| Crystal | Symmetry | Case | Theory | Remark | Result | lab value |
|---|---|---|---|---|---|---|
| 2H-zinc monoselenide | - | - | r2SCAN meta-GGA | - | computed bandgap energy 1.99 eV | band gap 2.8 eV (wurtzite) |
| LiTaO3 | Cmcm | (010) surface, 3.8 Å film | DFT (PBE) | - | electron work function 5.19 eV | - |
| t-hafnium dioxide | - | (100) face, film thickness 3.6 Å | DFT (PBEsol) | - | electron affinity 2.26 eV | HfO2 (phase not stated): electron affinity 2.5 eV |
| PbSiGe2 | R3m, no. 160 | Sn dopant on a Pb site, 1 of 7 replaced | DFT (PBEsol) | - | substitutional energy -0.64 eV | - |
| VFeN2 | P-4m2, no. 115 | W dopant on a vanadium site, 1 of 8 replaced | DFT (PBEsol) | doubtful | net spin magnetic moment per cell 3.408 μ_B | - |
| Ni2SiO4 (dinickel orthosilicate) | Fd-3m, no. 227 | - | PW91 | - | net magnetization 0.57 μB/atom | - |
| Sn4PbS3Te2 | R3m, no. 160 | - | DFT (PBEsol) | doubtful: it includes the strain energy of another functional's geometry | E_form -0.39 eV atom⁻¹ | - |
| SbBiSeTe2 | R3m, no. 160 | ultrathin sheet, 3 monolayers | PBE+D3(BJ) | - | computed bandgap energy 0.29 eV | - |
| InGa2Al3As6 | Pm, no. 6 | neutral As monovacancy (site 3 of 6), 24 atoms per supercell, pure elements as reference | MACE-MPA-0+D3(BJ) (machine-learned potential) | - | defect formation enthalpy ΔHf 2.48 eV | - |
| TiAu2 | I4/mmm | (001) surface, 4.2 Å film | DFT (PBEsol) | - | mean NN distance 2.802 Å; distance between the top and bottom atomic planes of the slab 2.848 Å; closest atom–atom distance 2.802 Å | - |
| B1 rubidium fluoride | - | (001) face, film thickness 14.4 Å | r2SCAN meta-GGA | - | mean NN distance 2.786 Å; distance between the top and bottom atomic planes of the slab 11.25 Å; closest atom–atom distance 2.767 Å | - |
| fluorite-type platinum dialuminide | Fm-3m, no. 225 | (111) face, film thickness 13.6 Å | RPBE | - | average DOS within approximately ±0.2 eV of the Fermi level 0.453 states/eV per atom | - |